- W vacancy near the amorphous HfO₂/monolayer WSe₂ interface, 3.2 Å deep in single-layer WSe₂ (interface 2), Se-coordinated site, CN = 6: HSE06+D3(BJ) (remark: one site in one model; the carrier is trapped on other atoms nearby; a broken-symmetry spin state; this method missed its lab check) transition level above valence band of monolayer WSe2 (-1/-2) 0.73 eV, transition level below conduction band of monolayer WSe2 (-1/-2) 1.02 eV, transition level above valence band of amorphous HfO2 (-1/-2) 3.02 eV, transition level below conduction band of amorphous HfO2 (-1/-2) 2.53 eV